Calculated properties

When the (111) facet of monoclinic Ni21B20 (space group C2/m, monoclinic) (treated as non-magnetic) is calculated with DFT (r2SCAN), the work function is 5.27 eV.

We ran DFT (r2SCAN) on tetragonal BeZnGe2As4 (space group I-4, tetragonal) and found that its net moment is 0.00 μB per atom.

We ran r2SCAN+rVV10 on BaLuGaO2S2 (space group Pnma) and found that its volume is 21.2 Å³ per atom.

When the (310) surface of antiperovskite Mn3NiN (space group Pm-3m) is calculated with DFT (r2SCAN), the surface energy is 1.61 J/m².

When orthorhombic Sr2FeAlO5 (space group Ima2, orthorhombic) is calculated with r2SCAN+U, the largest atomic moment is 3.92 μB, the magnetisation is 0.00 T and the lead of parallel spins over the best other order is -197 meV per magnetic atom.

When orthorhombic BaIn4O7 (space group Cmcm, orthorhombic) is calculated with hybrid DFT (HSE06), the calculated band gap is 2.31 eV.

We ran DFT (PBEsol) on rhombohedral ZrTaC2 (space group R-3m, rhombohedral) and found that its energy of formation is -0.85 eV per atom.

When Cd4Se3S (space group P-43m) is calculated with DFT (r2SCAN), the volume is 27.9 Å³ per atom.

We ran DFT (r2SCAN) on tetragonal Sc3Al2N2 (space group I4/mmm, tetragonal) and found that its density is 3.60 g/cm³, its energy above competing phases is 107 meV/atom, its cohesive energy is 5.49 eV/atom and its states at Fermi level is 0.20 per eV per atom.

We ran DFT (r2SCAN) on triclinic NdYB2N4 (space group P1, triclinic) and found that its energy of formation is -1.59 eV per atom.

We ran hybrid DFT (HSE06) on rhombohedral Dy2O3 (dysprosium oxide) (space group R-3m, rhombohedral) (remark: 4f levels left out) and found that its calculated least direct gap is 4.77 eV. In the lab, Dy2O3 (Ia-3) shows a band gap of 4.9 eV.

We ran DFT (r2SCAN) on the (210) surface of InAlCl4 (space group Pnma) and found that its surface energy is 0.07 J/m².